First-principles data

At the DFT (PBEsol) level, the (101) surface of ZrPd5In4 (P4/mmm) (6.5 Å film) shows an E_vac − E_F of 4.37 eV.